Computed values

TM predicts that OsGe (P213, #198) has a volume of 14.4 Å³/atom.
r2SCAN+SOC predicts that Au2SiSb (R-3m, #166) (in the Au2GeSb lattice) has a density of states within about 0.2 eV of the Fermi level of 0.417 states/eV per atom and a mean Fermi velocity of 10.01 10⁵ m/s.
r2SCAN gives Be2Cd2ZnHgS6 (Cm, #8) (shear strain of +0.75% between the [100] and [010] directions) a lowest optical phonon at the zone centre (negative if imaginary) of 25.00 cm⁻¹, a mean electronic relative permittivity of 5.786 and a long-wavelength refractive index (mean over directions) of 2.405.
mBJ predicts that CsMg4PAs2 (P4/mmm, #123) has a mean electron mass of 0.41 m_e.
SevenNet-l3i5 (machine-learned potential) gives YScCu (I4mm) a shear modulus (Hill average) of 18.98 GPa, a Young's modulus (Hill average) of 50.88 GPa, an elastic constant C11 of 91.47 GPa, an elastic constant C12 of 29.55 GPa, an elastic constant C13 of 40.94 GPa and an elastic constant C33 of 72.67 GPa.
PBEsol gives MgZnNa2F6 (Fm-3m, #225) an energy of formation of -2.81 eV/atom.
PET-MAD-S 1.6+D3(BJ) (machine-learned potential) predicts that Ca4PAsI2 (P2/m, #10) has a shear modulus (Hill average) of 22.24 GPa, a Young's modulus (Hill average) of 55.06 GPa, a Poisson's ratio (Hill average) of 0.238, a longitudinal speed of sound in a polycrystal of 4.219 km/s, a transverse speed of sound in a polycrystal of 2.473 km/s and an elastic Debye temperature of 263.6 K.
MACE-MPA-0 (machine-learned potential) gives Ni2Cu3 (C2/m) an energy of formation of 0.02 eV/atom.
r2SCAN gives barium hexafluoroplumbate (R-3m, #166) a static permittivity of 9.7.
r2SCAN+D4+SOC gives RbLiZnS2 (C2/c, #15) a calculated smallest direct gap of 3.379 eV.
PBEsol gives AgCu2Sn (Ama2, #40) a bulk modulus of 114 GPa.
mBEEF predicts that TiWIr6 (P4/mmm, #123) has an energy of formation of -0.62 eV/atom.
LDA predicts that W2Ru (P4/mmm, #123) has a density of states within about 0.2 eV of the Fermi level of 1.167 states/eV per atom.
r2SCAN predicts that K2Li2ZrSe4 (C2/m) (remark: without LO-TO splitting) has a top optical phonon of 422 cm-1.
optB88-vdW gives LiInSSe (I212121) a mean electron mass of 0.25 m_e.
optPBE-vdW predicts that Hf2V2N3 (I4/mmm, #139) (remark: doubtful: it includes the strain energy of another functional's geometry) has an energy of formation of -1.36 eV/atom.
PBEsol predicts that ordered Mg0.25Cd0.75O (I4/mmm, #139) has a volume of 12.3 Å³/atom.
PBEsol predicts that Be4IrAl (F-43m, #216) has an energy of formation of -0.59 eV/atom.
r2SCAN gives KNaSr2Br6 (R3, #146) (remark: doubtful) a hole mass (harmonic mean over directions) of 1.368 m_e.
WC gives MgCd2ZnSe4 (R3m, #160) a mean electron mass of 0.09 m_e.
HSEsol gives C15 TiCr2 (-1.5% (001) biaxial strain) a density of states within about 0.2 eV of the Fermi level of 0.329 states/eV per atom, an energy relative to the unstrained cell of 5.363 meV/atom and a mean in-plane stress, positive in tension of -4.938 GPa.
SevenNet-l3i5 (machine-learned potential) predicts that MgNa2SnTe4 (I-4) (on the lattice of MgAg2SnTe4) has a lowest optical phonon at the zone centre (negative if imaginary) of -31.48 cm⁻¹.
HSE06 gives AgLiHgSiS4 (I-4, #82) a calculated smallest direct gap of 2.476 eV.
PET-OMAD-S (machine-learned potential) gives Sn5S2Se3 (R-3m) a lowest optical phonon at the zone centre (negative if imaginary) of 27.20 cm⁻¹.